{"compound": "SrGa2O4 (strontium gallate)", "space_group": "Ama2", "system": "neutral O self-interstitial, supercell size: 42 atoms", "method": "DFT-HSE06", "maximum host-atom displacement [angstrom]": 0.281}
{"compound": "Li2MnTeO6", "space_group": "C2", "system": "neutral O vacancy (site 3 of 3), 30-atom cell", "method": "DFT-r2SCAN", "remark": "doubtful: a reported test of magnetic order or of stability may not show what is said of it", "maximum host-atom displacement [angstrom]": 1.567}
{"compound": "BaAgF5", "space_group": "P-1", "system": "neutral F vacancy defect (site 3 of 5), supercell size: 28 atoms", "method": "DFT-r2SCAN", "maximum host-atom displacement [angstrom]": 1.851}
{"compound": "YIr3", "space_group": "C2/m", "system": "neutral interstitial H atom, supercell size: 36 atoms", "method": "DFT-PBEsol", "maximum host-atom displacement [angstrom]": 0.146}